Simulation summary

RPBE run on the C11b MoSi2(110) / 4 atomic planes of bcc Ta(110) / C11b MoSi2(110) junction, listed from the bottom up, matched at 3:7:3 surface cells, strained by up to 2.1%, each crystal's close-packed rows turned from the last one's by 6° then 6° (remark: the same calculation in r2SCAN missed its lab check; an idealized interface) finished: adhesion energy Wad between the Ta film and the top MoSi2 = 3.84 J/m2
r2SCAN on r2SCAN+rVV10 geometries run on isolated slab with 6 metal-atom layers built from bulk antipolar Pbca HfO2 in the (010) orientation, Miller indices referred to a 10.0 × 5.2 × 5.0 Å cell, under +1.5% biaxial strain, clean surfaces (remark: not checked against measurements) finished: surface energy (mean of both faces, relative to the equally strained crystal) = 1.77 J/m2, energy difference ΔE relative to the undeformed monoclinic (P21/c) bulk crystal = 535.0 meV per cation, energy of the corresponding bulk at the same strain with respect to unstrained monoclinic (P21/c) bulk = 57.3 meV per cation, magnitude of the vacuum-level step across the film = 0.00 eV
LDA run on wurtzite ZnO alloyed with Be at 8.33% of the cation sites, zero stress, one Zn44Be4O48 special quasirandom structure (SQS), single-domain (remark: not checked against measurements) finished: elastic constant C11 = 230 GPa, elastic constant C12 = 138 GPa, elastic constant C13 = 123 GPa, elastic constant C33 = 250 GPa, elastic constant C44 = 42 GPa
rev-vdW-DF2 run on otherwise clean Si(001)-(2×1) surface, band of the Si-Cl stretch of Cl bonded to Si (mixed with the motion of the slab's own bonds; one mode per cell) at the reacting site before the step Cl* + H* → HCl(g) (at the two atoms of one dimer (Si-Cl and Si-H)), simulation cell of 2.4 nm² finished: harmonic frequency ω = 496 cm⁻¹
LAK on r2SCAN geometries run on a-In–Ga–Zn–O with cation ratio In:Ga:Zn = 10:1:1, O vacancy (charge +1; the missing O was bonded to 3 In and 1 Ga; nearest metals Ga at 1.9 Å, In at 2.3 Å, In at 2.5 Å, In at 2.8 Å and In at 3.5 Å) (remark: not checked against measurements; a learned potential made the glass; this form is never the stable one in HSE06) finished: In, Ga and H hyperfine-induced ESR width (SD of the full spectrum about its centre) = 57.0 mT, rms width of the whole ESR spectrum from In, Ga and H hyperfine coupling with the dominant nucleus omitted = 19.3 mT, spin delocalization (participation ratio, fraction of the ~180-atom cell) = 0.052
LDA run on Al0.67Sc0.33N, layered hexagonal, buckling suppressed by constraint, B dopant on 8.33% of cation sites, epitaxial constraint: wurtzite-phase (0001), biaxial strain +1%, single quasirandom configuration, Al28Sc16B4N48 (remark: the same calculation in HSE06 missed its lab check) finished: calculated band gap (counting any defect levels) = 1.31 eV
CCSD(T)//ωB97X-D3(BJ) run on gas-phase dissociation LaH(OMe)2 → La(OMe)2 + H (remark: not checked against measurements) finished: BDE at 0 K = 2.75 eV
HSE06 ΔSCF on r2SCAN+rVV10 geometries run on (101) surface of α-cristobalite SiO2 with a single-silanol density of 4.9 nm⁻², C atom (in C4H12N2Si; bonded to 3 H and N; one of 4 alike) of the adsorbed product of the step O-SiH(NMe2)2* + H → O-Si(NMe2)2* + H2 (earlier: SiH(NMe2)3 binds at O-H and loses NMe2 as HNMe2), 0.61 nm⁻² coverage (remark: its lab check passed, but had no case like this; the product may have lower forms) finished: C 1s XPS binding energy referred to the vacuum level of the surface before adsorption and calibrated to a single measured peak = 291.14 eV
PBEsol ΔSCF on HSE06 geometries run on SiO2 on polar GaN surfaces, Ga atom (bonded to 3 N at 1.98 to 2.01 Å; 0.0 Å from the defect's centre; 0.6 Å into the GaN from the interface at the Ga face (0001) of GaN) at a Ga dangling bond (backed by three N) (charge 0; spin moment 1 μB; 0.6 Å into the GaN from the interface at the Ga face (0001) of GaN) in a stack (remark: atoms' shifts narrowly missed their lab check; one small model of the interface) finished: initial-state term of ΔEB(Ga 2p) relative to the same atom in the defect-free model = 0.33 eV, final-state (screening) contribution to the Ga 2p binding energy shift relative to the same atom in the defect-free structure = -0.20 eV
r2SCAN-D4//ωB97X-D3(BJ) run on the gas-phase ion-pair formation e⁻ + WCpH → WH⁺ + Cp⁻ + e⁻ (remark: not checked against measurements) finished: thermodynamic threshold energy at 0 K = 10.38 eV
LC-ωPBE run on SiO2 on (110)-oriented Si, Si dangling bond (backed by three Si, a centre of the Pb family) near the interface, 0.7 Å into the Si from interface 2, total charge 0, reaction: Si• + HF → Si-F + H (remark: one path at one site in one model; the released atom ends up bonded, not free; an end point may not be fully relaxed; more than one step, with one saddle converged; not checked against measurements) finished: ETS − EFS = 1.14 eV
LC-ωPBE-D3(BJ)/SMD//B3LYP-D4 run on aqueous reaction H2O + H16OSi10 (SMILES O[SiH]1[SiH]2[SiH2][SiH]3[SiH2][SiH]([SiH2]2)[SiH2][SiH]1[SiH2]3) → H16O2Si10 (SMILES O[Si]1(O)[SiH]2[SiH2][SiH]3[SiH2][SiH]([SiH2]2)[SiH2][SiH]1[SiH2]3) + H2, solutes in molecular (undissociated) form, 1 M in pure water, implicit solvation only (remark: checked against only a few measurements) finished: reaction free energy at 25 °C = -70.9 kJ/mol
r2SCAN + T-matrix and Boltzmann transport run on m-ZrO2, N atom occupying an O lattice site, three-coordinate oxygen site, charge state -1, without electron-phonon scattering, orientationally averaged (remark: this method missed its lab check on dopants that give free carriers; the defect's scattering is probably a little low; the host's anharmonic force constants fit less well than usual) finished: 300 K lattice thermal conductivity at a defect density of 1E17 cm-3 = 10.8 W/(m K), phonon thermal conductivity at 300 K and a defect density of 1 × 10¹⁸ cm⁻³ = 10.8 W/(m K), κ_lat(300 K) at a defect concentration of 1×10¹⁹ cm⁻³ = 10.7 W/(m K), phonon thermal conductivity at 300 K and a defect density of 1 × 10²⁰ cm⁻³ = 10.6 W/(m K), phonon heat conductivity for 1 × 10²¹ defects per cubic centimeter at 300 K = 9.16 W/(m K)
transition-state theory with Eckart tunneling on ωB97M-V//ωB97X-D3(BJ) run on vapor-phase HCHO addition to MoO2Br2 producing Mo(HCOO)(OH)Br2 (remark: not checked against measurements; needs a change of spin, so may be far slower; may be far slower at low pressure) finished: log10 of the singlet-channel high-pressure limiting rate coefficient in cm³ molecule⁻¹ s⁻¹ at 100 °C = -43.9, log10 of the singlet-channel high-pressure limiting rate coefficient in cm³ molecule⁻¹ s⁻¹ at 200 °C = -38.4, log10 of the singlet-channel high-pressure limiting rate coefficient in cm³ molecule⁻¹ s⁻¹ at 300 °C = -34.5, log10 of the singlet-channel high-pressure limiting rate coefficient in cm³ molecule⁻¹ s⁻¹ at 400 °C = -31.7
ωB97M-V//ωB97X-D3(BJ) run on gaseous Ir(CO)(CNMe), name: carbonyl(methyl isocyanide)iridium (remark: not checked against measurements; unsure, as CCSD(T) disagrees) finished: EA (adiabatic) = 1.05 eV, VDE of the anion = 2.22 eV
RPBE//rev-vdW-DF2 run on SiI2(ads) → SiI(ads) + I(ads) on the Mo(111) surface (remark: the path may rise further; only an estimate, as no saddle converged; a reactant or product has no intact minimum; further bonds break past the saddle) finished: Ea from the adsorbed reactant = 0.01 eV, ETS relative to the gas-phase reactant = -3.10 eV
HSE06 on r2SCAN geometries run on amorphous Ga2O3, Ga atom (neighbours O at 1.81, 1.86, 1.89 and 1.90 Å; nearest metal Ga at 2.74 Å; 3.11 Å from the defect) at an O vacancy (charge +1; the missing O was bonded to 3 Ga; nearest metals Ga at 1.7 Å, Ga at 1.8 Å, Ga at 2.1 Å, Ga at 3.1 Å and Ga at 3.1 Å) (remark: not checked against measurements; a learned potential made the glass; this method's Ga and In couplings were 30 to 70% too small in two measured radicals; the isotropic part lacks core polarization; this form is never the stable one in HSE06) finished: isotropic hyperfine parameter for ⁶⁹Ga = 125 MHz, ⁶⁹Ga hyperfine tensor principal component with the smallest absolute value = 121 MHz, ⁶⁹Ga hyperfine principal value (intermediate in magnitude) = 121 MHz, principal ⁶⁹Ga hyperfine coupling constant of largest magnitude = 133 MHz
HSE06-D3(BJ)//r2SCAN+rVV10 run on NH2- and H-covered (10-10) face of AlN (one NH2 on each topmost aluminum, one H on each topmost nitrogen), etch step *Al + *NH2 + HF(g) → *Al-F + NH3(g) (HF turning NH2 into NH3), in-plane cell area of 0.93 nm² (remark: not checked against measurements) finished: E(separated products) − E(separated reactants) = -1.31 eV, ΔE (separated reactants → adsorbed products) = -1.70 eV, desorption energy E_des of the volatile product = 0.39 eV
r²SCAN run on a-In–Ga–Zn–O with cation ratio In:Ga:Zn = 1:1:4, H atom (of a hydroxyl; nearest O at 0.974 and 2.07 Å; its O has Zn at 2.01 Å (which has 4 O), Zn at 2.09 Å (5 O), In at 2.21 Å (6 O)) at interstitial H (charge +1; as a hydroxyl; nearest metals Zn at 2.3 Å, Zn at 2.5 Å, Zn at 2.5 Å, In at 2.6 Å and Ga at 2.7 Å) (remark: such values missed their lab check, which had only other elements; a learned potential made the glass) finished: ²H quadrupole coupling constant C_Q = 0.270 MHz, electric field gradient asymmetry parameter = 0.02
ωB97M-V//r2SCAN+rVV10 run on amorphous Si3N4 with 4.3 NH2 and 4.3 NH per nm², reaction N-H* + Ru(PhEt)(Et-chd) → N-Ru(PhEt)(Et-chd·H)* (Ru(PhEt)(Et-chd) = (1-ethyl-1,4-cyclohexadiene)(ethylbenzene)ruthenium), 1.16 nm² cell (remark: not checked against measurements; its edge-sharing tetrahedra may be unusually reactive; one patch of a glass that a learned potential made; the path runs on past a lower product; the slab has a lower form) finished: ΔE_rxn (separated reactants → adsorbed products) = 0.87 eV
PBEsol on r2SCAN+rVV10 geometries run on (Y, Al) co-substituted perovskite CaTiO3 (6 Y on Ca sites and 6 Al on Ti sites per 8 formula units), single quasirandom supercell, fully relaxed at zero pressure, Pm phase, pseudocubic lattice parameters a ≤ b ≤ c (remark: not checked against measurements) finished: average a-axis dynamical effective charge of oxygen = -2.41 e, average O Born charge Z* parallel to b = -2.44 e, mean O Born charge Z* parallel to the c axis = -2.39 e
non-spin-polarized r2SCAN+rVV10//rev-vdW-DF2 run on SiH2F(ads) → SiH2(ads) + F(ads) on the W(110) surface (remark: the same calculation in rev-vdW-DF2 missed its lab check; these minima needn't be the lowest) finished: forward barrier height from the neighboring reactant-side minimum to the saddle point = 0.203 eV, intrinsic reverse barrier from the local minimum adjoining the transition state on the product side = 0.291 eV
scalar-relativistic CCSD(T) run on free pair of neutral chromium and iodine atoms, ΔE = E_pair − ΣE_atom, lowest electronic state identified (remark: not checked against measurements) finished: interatomic potential energy U(r) at r = 1 Å = 175.6 eV, interatomic potential energy U(r) at r = 1.1 Å = 115.1 eV, interatomic potential energy U(r) at r = 1.2 Å = 75.84 eV, interatomic potential energy U(r) at r = 1.3 Å = 49.96 eV, interatomic potential energy U(r) at r = 1.4 Å = 33.07 eV, interatomic potential energy U(r) at r = 1.5 Å = 21.56 eV
ωB97M-V//ωB97X-D3(BJ) run on gas-phase ion-pair dissociation e⁻ + InH(OH) → In(OH)⁺ + H⁻ + e⁻ (remark: not checked against measurements) finished: thermodynamic threshold energy at 0 K = 9.24 eV